Computed values

| compound | case | method | remark | result |
|---|---|---|---|---|
| transition state for diffusion of S into the Si/Ti-terminated C54-TiSi2(131) surface | axes a < b < c, 1.4 S atoms/nm², between its most stable site on the surface and that 2.15 to 4.3 Å deep | rev-vdW-DF2 | rough, as the saddle is mainly a motion of other atoms; the saddle leads to a state with a displaced host atom | vibrational frequency of S in the fixed host (lower of two modes across the path) 230 cm⁻¹; vibrational frequency of S in the fixed host (higher of two modes across the path) 339 cm⁻¹ |
| single S atom inserted into amorphous Ti42Si8N50 | in one cell, at the most stable site, with nearby atoms Ti 2.35, Ti 2.40, Ti 2.46, Ti 2.48, Si 2.61 Å away | r2SCAN meta-GGA | a most stable site has a host atom moved to another place, and a lower one may have been missed; a learned potential made the glass | vibrational frequency of S in the fixed host (lowest of three modes) 254 cm⁻¹; vibrational frequency of S in the fixed host (middle of three modes) 326 cm⁻¹; vibrational frequency of S in the fixed host (highest of three modes) 368 cm⁻¹ |